## rhombohedral yttrium magnesium vanadium sulfide (Y3Mg2VS8) in R-3m, No. 166
r2SCAN meta-GGA results
linear pressure coefficient of E_g: -20.1 meV/GPa
theoretical hydrostatic deformation potential of the gap (dE_g/dlnV): 1.38 eV
theoretical slope of the minimum direct gap vs. ln(V/V_0): 1.02 eV
volume dependence of the magnetic moment, ∂ln m/∂ln V: 0.21
bulk modulus: 68.6 GPa

## trigonal Rb3Sb2Br9 in P-3m1, No. 164
r²SCAN+rVV10 results
linear pressure coefficient of E_g: -115 meV/GPa
theoretical hydrostatic deformation potential of the gap (dE_g/dlnV): 1.88 eV
theoretical slope of the minimum direct gap vs. ln(V/V_0): 1.88 eV
bulk modulus: 16.4 GPa